Computed values

hexagonal ordered Ge0.75Si0.25 in P6_3mc, B substitutional on Ge (next to 1 Ge and 3 Si), doped at 1 in 24, biaxially strained by -1.6% in the (0001) plane
functional: DFT (PBEsol)
calculated ε(lowest unoccupied) − ε(highest occupied): 0.000 eV

trigonal BaCd2Sb2 in P-3m1, neutral Cd vacancy, supercell of 30 atoms
functional: DFT (PBEsol)
density of states N(E) averaged over approximately EF ± 0.4 eV: 0.277 states/eV per atom

orthorhombic Ti4CN(1 0 0) surface in Cmmm, 14.1 Å thick
functional: PET-MAD-S 1.6 (machine-learned potential)
E_surf: 2.7 J/m²

monoclinic RuNi in C2/m
functional: PBE+D2
density of states N(E) averaged over approximately EF ± 0.2 eV: 1.124 states/eV per atom
mean carrier speed at the Fermi energy: 3.389 10⁵ m/s

orthorhombic Na5LiC6(0 1 0) surface in Imm2, 6.1 Å thick
functional: DFT-LDA
remark: doubtful: it includes the strain energy of another functional's geometry
E_surf: 0.5 J/m²

ZrSnGeSiO8 in Imm2
functional: DFT (PBEsol)
direction-averaged hole mass mh (harmonic mean): 1.559 mₑ
largest normal-mode wavenumber at the simulation cell's Brillouin-zone center: 844.1 cm⁻¹

cubic actinium dihydride (AcH2) in Fm-3m
functional: r2SCAN meta-GGA
unit-cell parameter a: 5.919 angstrom
density ρ: 7.336 g/cm³
mean distance to the closest neighbouring atom: 2.563 angstrom
minimum nearest-neighbour distance: 2.563 angstrom
observed: a = 5.67 Å (fcc), density = 8.35 g/cm³ (298 K)

monoclinic Ni3IrSi4 in Pm, neutral Ir-on-Ni antisite (site 2 of 3), 32-atom cell, μi = μi(pure element)
functional: PET-OMat-S (machine-learned potential)
formation energy: -0.4 eV

Ge2SiH, atomically thin sheet, Cl substitution at the outermost H sites
functional: WC
calculated direct band gap: 0.717 eV

rhombohedral Li3InGa in R3m
functional: RPBE
bulk modulus K: 31 GPa

LiAg2Cd, film, in (110) orientation,, about 9 Å thick, with zinc in place of the outermost cadmium
functional: rev-vdW-DF2
calculated band-gap energy: 0.0 eV

monoclinic Pb3SnO4 in Pm
functional: PET-MAD-S 1.6+D3(BJ) (machine-learned potential)
volume per atom: 19 Å3/atom

hexagonal NiSe in P63/mmc, (10-10) surface, 9.4 Å film
functional: MACE-MPA-0 (machine-learned potential)
E_surf: 0.5 J/m²

LiMgOs2O6 in R32
functional: DFT (PBE)
density ρ: 8.048 g/cm³
mean distance to the closest neighbouring atom: 1.959 angstrom
unit-cell parameter a: 5.261 angstrom
lattice constant c: 13.11 angstrom
Li–neighbour distance averaged over the 3 closest atoms: 1.965 angstrom
Mg–neighbour distance averaged over the 3 closest atoms: 1.948 angstrom

tetragonal MgHg2Te3(1 0 0) surface in I-4m2, 4.6 Å thick
functional: HSE06@PBE
calculated band-gap energy: 2.2 eV

Ti4NbN5 in Immm, (001) surface, 7.6 Å film
functional: DFT (PBE)
mean distance to the closest neighbouring atom: 2.022 angstrom
z_max − z_min of the slab's atomic positions: 6.011 angstrom
minimum nearest-neighbour distance: 1.975 angstrom